Computed values

Calculations on one impact of a neutral 25 eV He atom on (100)-oriented Si slab with a 2×1 reconstruction and every dimer atom singly terminated by Cl (incident along the surface normal, aim point 0.1 Å from the topmost Si, trajectory 0.75 Å from Cl (1.9 Å above the top) and 0.10 Å from a top Si, T = 0 K, depth measured down from the topmost host atom (negative above)) with r2SCAN molecular dynamics (remark: one trajectory, not a mean) yield an E$_{k}$(projectile) at t = 61.6 fs of 9.58 eV.